{"formula": "Mo3Ga(100)/Fe2O3(10-11) interface", "xc": "r²SCAN+rVV10", "shortest distance across the interface [Å]": 1.90, "interface dipole potential step ΔV [eV]": -0.97}